We ran HSE06 on a BiGaO₃(010) slab in Pmc2₁, #26 (film thickness 11.8 Å) and found that its valence band maximum below the vacuum level is 6.0 eV. We ran mBEEF on a Sr₃SeTe₂(001) slab in Immm, #71 (film thickness 6.9 Å) and found that its valence band maximum below the vacuum level is 4.3 eV. When the (100) surface of Mg4NiO5 in C2/m (17.1 Å film) is calculated with r2SCAN+rVV10, the valence band maximum below the vacuum level is 4.3 eV. When a sheet of Li2ThBr6 in P-31m (1 layer) is calculated with rVV10, the valence band maximum below the vacuum level is 7.5 eV. When a substitutional Al impurity at the Ga site (Al_Ga) (next to 1 Ga, 1 S and 2 Te) in a sheet of Ga₃TeSeS (5.56% Al-doped) is calculated with MVS (remark: doubtful), the valence band maximum below the vacuum level is 5.9 eV. When a sheet of ordered GaTe₀.₅S₀.₅ is calculated with r2SCAN+D3(BJ)-ATM, the valence band maximum below the vacuum level is 5.8 eV. When an ordered Mg₀.₅Cd₀.₅S(010) slab in Pna2₁, #33 (film thickness 12.2 Å) is calculated with HSE12, the valence band maximum below the vacuum level is 7.2 eV. When a sheet of Ge₂ZrF₈ in C2/m, #12 (3L) is calculated with LDA, the valence band maximum below the vacuum level is 7.3 eV. When a Sc₂InN₃(100) slab in Pmmn, #59 (film thickness 9.6 Å) is calculated with HSE12, the valence band maximum below the vacuum level is 4.6 eV. We ran r2SCAN+D4 on a sheet of BiSbTe₃ in R3m, #160 (number of layers: 1) (remark: doubtful) and found that its valence band maximum below the vacuum level is 5.3 eV. When a KTlSe₃(110) slab in Cmc2₁, #36 (film thickness 6.0 Å) is calculated with HSE06, the valence band maximum below the vacuum level is 4.8 eV. We ran PBEsol+D3(BJ) on a BiPO₄(100) slab in Cmcm, #63 (film thickness 7.0 Å) and found that its valence band maximum below the vacuum level is 6.2 eV. When a TlCdAsBr₆(11-20) slab in P312, #149 (film thickness 13.9 Å) is calculated with r²SCAN, the valence band maximum below the vacuum level is 7.0 eV. When a Li₃AlGa₂O₆(010) slab in Cm, #8 (film thickness 13.8 Å) is calculated with PBEsol, the valence band maximum below the vacuum level is 6.0 eV. When a (100) film of SrAl₂Te₄ (slab thickness of about 12 Å, indexed in the ordered cell, Te atoms nearest the surface replaced with Se) is calculated with HSEsol, the valence band maximum below the vacuum level is 5.9 eV. When a RbVBr₃(10-10) slab in P6₃/mmc, #194 (film thickness 19.0 Å) is calculated with PBEsol, the valence band maximum below the vacuum level is 2.6 eV.